Calculated properties

* TiN(111), with a full layer of F in the places of the next N versus amorphous SiO2 with 4.1 OH per nm², initial uptake of tricarbonyl(trimethylenemethane)ruthenium with no inhibitor, precursor gas at 10 Pa: transition-state theory on optB88-vdW//r2SCAN+rVV10 (no better than guessing on published processes) (remark: r2SCAN+rVV10 missed its lab check on sticking probabilities; first steps on ideal surfaces, not a film's selectivity; one patch of a glass that a learned potential made; the limits are for a further step that takes 1 s or no time; the reference surface relaxed to a lower form; the slab has a lower form; this approach missed its lab check on selectivity; uptake on F-covered TiN may be too high) lower limit of log10 of the uptake rate on F-covered TiN over that on SiO2 (250 °C) -11.2, lower limit of log10 of the uptake rate on F-covered TiN over that on SiO2 (350 °C) -9.0, upper limit of log10 of the uptake rate on F-covered TiN over that on SiO2 (250 °C) -9.0, upper limit of log10 of the uptake rate on F-covered TiN over that on SiO2 (350 °C) -5.1